Computed values

orthorhombic TaLu₂YO₇ (space group Cmcm)
functional: MACE-MPA-0 (machine-learned potential)
remark: without LO-TO splitting
maximum zone-center phonon frequency (no LO-TO splitting): 862 1/cm

hexagonal HfPo (space group P6₃/mmc)
functional: DFT (PBEsol)
remark: without LO-TO splitting
maximum zone-center phonon frequency (no LO-TO splitting): 141 1/cm

monoclinic Ga₄BAs₃Sb₂ (space group Cm)
functional: DFT (PBEsol)
remark: without LO-TO splitting
maximum zone-center phonon frequency (no LO-TO splitting): 583 1/cm

WFe5 (space group P-62m)
functional: EAM (force field)
remark: without LO-TO splitting
maximum zone-center phonon frequency (no LO-TO splitting): 276 1/cm

C28H26N4S4 (space group P-1), at 4.5 GPa
functional: rVV10
remark: doubtful: the cell isn't fully relaxed; without LO-TO splitting
maximum zone-center phonon frequency (no LO-TO splitting): 3070 1/cm

tetragonal CuCoTa₂ (space group I4/mmm)
functional: EAM (force field)
remark: without LO-TO splitting
maximum zone-center phonon frequency (no LO-TO splitting): 254 1/cm

monoclinic SnZrSr₂O₆ (space group P2₁/c)
functional: rigid-ion Morse (force field)
remark: without LO-TO splitting
maximum zone-center phonon frequency (no LO-TO splitting): 890 1/cm

hexagonal Ru₅W (space group P-62m)
functional: MACE-MPA-0 (machine-learned potential)
remark: without LO-TO splitting
maximum zone-center phonon frequency (no LO-TO splitting): 194 1/cm

tetragonal Al₄Ti₃Ru (space group P4/mmm)
functional: DFT (PBEsol)
remark: without LO-TO splitting
maximum zone-center phonon frequency (no LO-TO splitting): 362 1/cm

hexagonal Zr₅HfSe₆ (space group P-62m)
functional: DFT (PBEsol)
remark: without LO-TO splitting
maximum zone-center phonon frequency (no LO-TO splitting): 277 1/cm

rhombohedral SnCd₆SSe₆ (space group R3m)
functional: MACE-MPA-0 (machine-learned potential)
remark: without LO-TO splitting
maximum zone-center phonon frequency (no LO-TO splitting): 208 1/cm

hexagonal Lu₃O (space group P6₃/mcm)
functional: DFT (r2SCAN)
remark: without LO-TO splitting
maximum zone-center phonon frequency (no LO-TO splitting): 472 1/cm